Simulation summary

TeO2 (P43212), (100) surface, 9.6 Å film by MACE-MPA-0 (machine-learned potential) → surface energy per unit area 0.4 J/m2
tetragonal HfWTe₈ (P422), (1 0 0) slab, 13.2 Å film by RPBE → surface energy per unit area 0.1 J/m2
hexagonal In₂TeSe (P6₃mc), ultrathin sheet, 1 layer by LDA+SOC → electron effective mass m* 0.17 mₑ
Si2CGe (R3m), (11-20) surface, 3.5 Å film by DFT (PBEsol) → ionization potential (IP) 5.1 eV
α-ThSi2-type lanthanum disilicide, (1 0 0) slab, 4.3 Å film by DFT-LDA → calculated band-gap energy 0.0 eV; vs experimental value: bulk LaSi2 (tetragonal, I41/amd): band gap 0 eV (a metal, no gap)
rhombohedral GeSb₂STe₃ (R3m) by DFT-LDA → elastic constant C44 38.69 GPa, Poisson's ratio (Voigt–Reuss–Hill average) 0.244
trigonal HfSnS₂Se₂ (P3m1), I_S center (next to 3 Hf), 1 in 8 by r²SCAN+D3(BJ) → substitution energy E_sub 1.1 eV
cubic AuSb₂ (gold diantimonide) (Pa3̄), neutral V_Sb center, 24-atom cell by DFT (PBE) → density of states N(E) averaged over approximately EF ± 0.4 eV 0.474 states/eV per atom
tetragonal Ni₄AgCuSn₂ (P4/mmm) by DFT (PBEsol) → density of states N(E) averaged over approximately EF ± 0.4 eV 0.546 states/eV per atom
orthorhombic ZrNb₂ (Fmmm), (0 1 0) slab, 14.8 Å film by DFT (PBEsol) → N(EF) 1.596 states/eV per atom
tetragonal SnF₂ (tin(II) fluoride) (P4₁2₁2), (0 0 1) slab, 10.7 Å film by PBE0@PBE → calculated min. direct gap 5.094 eV
trigonal MgHg₃S₂O₂ (P3m1) by MACE-MPA-0 (machine-learned potential) → mean atomic volume 21 Å^3/atom
Si5GeN8 (Pm), C substituting for N (site 3 of 8), 1 in 16 by RPBE+D3 → M_tot per cell 0.999 μB, largest local spin magnetic moment μ_spin 0.370 μB
3R-niobium disulphide, ultrathin sheet, 1 layer by r²SCAN+D3(BJ) → E_f -1.2 eV/atom
high-temperature clinoenstatite (magnesium metasilicate) (C2/c) by DFT (PBEsol) → unit-cell parameter a 10.09 Å, unit-cell parameter b 8.729 Å, unit-cell parameter c 5.321 Å, mass per unit volume 3.080 g/cm³, average nearest-neighbour interatomic distance 1.703 Å, β (conventional cell) 112.5 deg; vs experimental value: MgSiO3 (enstatite, Pbca): density 3.19 g/cm³ (initial density before shock)
tetragonal Hf₂V₂GeSi (P4mm), neutral Si_Ge center, 24-atom cell by DFT (PBEsol) → density of states N(E) averaged over approximately EF ± 0.4 eV 0.467 states/eV per atom